Simulation summary

When a bilayer of MoSSe (S-Mo-Se from the bottom) on MoSSe (Se-Mo-S from the bottom) midway between AbA BcB and AbA CaC stacking (sites lettered from the bottom, anions in capitals, doped by two symmetric gates, carriers at 300 K, atoms held fixed) is calculated with r2SCAN+rVV10 (remark: not checked against measurements), the electronic free-energy difference ΔF from the AbA BcB configuration at 3×10¹³ holes/cm² is 17.02 meV per unit cell, the electronic free-energy difference ΔF from the AbA BcB configuration at 1×10¹³ holes/cm² is 16.31 meV per unit cell, the electronic free-energy difference ΔF from the AbA BcB configuration at 0.3×10¹³ holes/cm² is 15.99 meV per unit cell, the electronic free energy relative to AbA BcB stacking with no carriers is 15.85 meV per unit cell, the electronic free energy minus that of the AbA BcB-stacked structure, both doped with 0.3×10¹³ electrons per square centimeter is 15.87 meV per unit cell and the electronic free energy minus that of the AbA BcB-stacked structure, both doped with 1×10¹³ electrons per square centimeter is 15.89 meV per unit cell. When a parallel bilayer of H-MoTe2 midway between AbA BcB and AbA CaC stacking (sites lettered from the bottom, anions in capitals, doped by two symmetric gates, carriers at 300 K, atoms held fixed) is calculated with DFT (LDA) (remark: not checked against measurements), the electronic free-energy difference ΔF from the AbA BcB configuration at 3×10¹³ holes/cm² is 28.67 meV per unit cell, the electronic free-energy difference ΔF from the AbA BcB configuration at 1×10¹³ holes/cm² is 27.29 meV per unit cell, the electronic free-energy difference ΔF from the AbA BcB configuration at 0.3×10¹³ holes/cm² is 26.68 meV per unit cell, the electronic free energy relative to AbA BcB stacking with no carriers is 26.40 meV per unit cell, the electronic free energy minus that of the AbA BcB-stacked structure, both doped with 0.3×10¹³ electrons per square centimeter is 26.40 meV per unit cell and the electronic free energy minus that of the AbA BcB-stacked structure, both doped with 1×10¹³ electrons per square centimeter is 26.39 meV per unit cell. We ran r2SCAN+rVV10 on an R-type MoSe2/WSe2 heterobilayer (MoSe2 on top) with AbA CaC stacking (sites lettered from the bottom, anions in capitals, strained to a common lattice, doped by two symmetric gates, carriers at 300 K, atoms held fixed) (remark: not checked against measurements) and found that its electronic free-energy difference ΔF from the AbA BcB configuration at 3×10¹³ holes/cm² is 0.78 meV per unit cell, its electronic free-energy difference ΔF from the AbA BcB configuration at 1×10¹³ holes/cm² is 0.95 meV per unit cell, its electronic free-energy difference ΔF from the AbA BcB configuration at 0.3×10¹³ holes/cm² is 1.02 meV per unit cell, its electronic free energy relative to AbA BcB stacking with no carriers is 1.05 meV per unit cell, its electronic free energy minus that of the AbA BcB-stacked structure, both doped with 0.3×10¹³ electrons per square centimeter is 0.93 meV per unit cell and its electronic free energy minus that of the AbA BcB-stacked structure, both doped with 1×10¹³ electrons per square centimeter is 0.67 meV per unit cell.